compound; case; theory; remark; result
non-crystalline In-Ga oxide of metal composition In:Ga = 3:1; "O atom (bonded to 1 In and 2 Ga; 3.84 Å from the defect) at interstitial H (charge -1; as a hydroxyl; nearest metals Ga at 2.4 Å, Ga at 2.5 Å, In at 2.7 Å, Ga at 2.8 Å and In at 3.0 Å)"; LAK on r2SCAN geometries; "such values missed their lab check; a learned potential made the glass; it may ionize in a larger cell; metals trap two of the electrons, and in HSE06 such forms are almost never as stable as charge +1; includes a lasting rearrangement of the glass"; quadrupole coupling C_Q of ¹⁷O 5.69 MHz
unfunctionalized Cu₂O(111); ordered monolayer of the amine C8H19N (R-NH2 → RNH2*, R = octyl), 3.23 × 10¹⁴ molecules/cm², 1 per cell; r2SCAN+rVV10 on rev-vdW-DF2 geometries; "this kind of calculation missed its lab check; such changes were mostly too negative; a non-stoichiometric surface may be more stable; includes a rearrangement of the surface"; change in work function on coating (the step in the vacuum level, with no band bending) -2.51 eV
gas-phase reaction Nb(NEt2)5 → Nb(NHEt)(NEt2)4 + C2H4; -; PBE0-D3(BJ); not checked against measurements; "reaction enthalpy at 298 K 84.7 kJ/mol; reaction entropy at 298 K and 1 bar 184 J/(mol K)"
isolated As⁰–Au⁰ atom pair; pair potential normalized to the Coulomb repulsion of the bare nuclei, lowest electronic state obtained; scalar-relativistic r2SCAN; not checked against measurements; "screening function (0.35 Å apart) 0.0835; screening function (0.4 Å apart) 0.0656; screening function (0.45 Å apart) 0.0521; screening function (0.5 Å apart) 0.0414; screening function (0.6 Å apart) 0.0260; screening function (0.7 Å apart) 0.0171"